Calculated properties

| compound | system | theory | remark | result |
|---|---|---|---|---|
| pristine Ru(0001) | reaction Ru(tmm)(CO)3 → Ru(tmm)(CO)2* + CO* (Ru(tmm)(CO)3 = tricarbonyl(trimethylenemethane)ruthenium) at a full inhibitor layer of butylamine (bound by BuNH2 → C4H10N* + ½ H2; 2.5 per nm²), 1.57 nm² cell | optB88-vdW//r2SCAN+rVV10 | not checked against measurements; the inhibitors move aside, over an unknown barrier | reaction energy from the separated reactants to the adsorbed products -2.73 eV |
| surface reaction MoOI4_ads → MoOI3_ads + I_ads on single-crystal Mo(321) | - | r2SCAN+rVV10//rev-vdW-DF2 | this method puts whole depositions too far uphill; a pose with a barely broken bond is lower | reaction energy with each species adsorbed separately -1.66 eV |
| surface reaction WOF3_ads → WF3_ads + O_ads on single-crystal W(110) | - | rev-vdW-DF2 | this method puts whole depositions too far uphill | reaction energy with each species adsorbed separately -0.46 eV |
| amorphous SiO2 with 4.1×10¹⁴ OH/cm² | reaction O-H* + MoCp2H2 → O-MoH(C5H5)2* + H2 (MoCp2H2 = bis(cyclopentadienyl)dihydridomolybdenum) at a full inhibitor layer of (dimethylamino)trimethylsilane (bound by SiMe3(NMe2) + H* → SiC3H9* + C2H7N; 2.8 per nm²), less one molecule per cell,, 1.45 nm² cell | ωB97M-V//r2SCAN+rVV10 | not checked against measurements; one patch of a glass that a learned potential made; the slab has a lower form | reaction energy from the separated reactants to the adsorbed products -0.01 eV; ΔE_rxn (separated reactants → separated products) -0.06 eV |
| elementary step SiF2* + * → SiF* + F* on TaSi2(10-12) with Si termination | - | RPBE//rev-vdW-DF2 | not checked against measurements | reaction energy with each species adsorbed separately -0.13 eV |
| amorphous HfO2 with 6.7×10¹⁴ OH/cm² | reaction MoOF4 → MoOF3* + F*, 1.19 nm² cell | rev-vdW-DF2//r2SCAN+rVV10 | not checked against measurements; one patch of a glass that a learned potential made; other bonds change too | reaction energy from the separated reactants to the adsorbed products -1.86 eV |
| elementary step Ti(CH3)Cl2* → TiCl2* + CH3* over the Si termination of C49-TiSi2(021) indexed with a < c < b | - | optB88-vdW//rev-vdW-DF2 | this method puts whole depositions too far uphill; the surface itself rearranges | reaction energy with each species adsorbed separately -0.63 eV |
| NH2* + O* -> NH* + OH* on Ni/Si-terminated NiSi (111) | - | RPBE//rev-vdW-DF2 | not checked against measurements | reaction energy with each species adsorbed separately 0.29 eV |
| the reaction ScBr3* + Al* → ScBr2* + AlBr* on Al/Sc-terminated Al3Sc(111) | - | optB88-vdW//rev-vdW-DF2 | this method puts whole depositions too far uphill | reaction energy with each species adsorbed separately 0.86 eV |
| bond scission in SiH2Cl* yielding SiH2* + Cl* on Si-terminated TiSi(210) (axes chosen so that b < c < a) | - | r2SCAN+rVV10//rev-vdW-DF2 | not checked against measurements | reaction energy with each species adsorbed separately -0.16 eV |
| CH3CH2CH2CH3_ads → CH3CH2CH2CH2_ads + H_ads step on the Ru/Si-terminated surface of CsCl-type RuSi(110) | - | r2SCAN+rVV10//rev-vdW-DF2 | not checked against measurements | reaction energy with each species adsorbed separately 0.56 eV |
| OH(a) → H(a) + O(a) on the (111) face of rhodium precovered with oxygen at 9.9 atoms/nm² | 1.01 nm² cell | RPBE//rev-vdW-DF2 | not checked against measurements; the layer rearranges into a higher form than its reference, and a lower one may exist; the search may have missed a lower arrangement of the layer; the products may have a lower form, or attract | reaction energy with each species adsorbed separately 0.82 eV |
| decomposition of surface-bound CCCCC to surface CCCC and a C adatom on Si-terminated tetragonal MoSi2(112) | - | r2SCAN+rVV10//rev-vdW-DF2 | not checked against measurements; the surface itself rearranges | reaction energy with each species adsorbed separately 0.96 eV |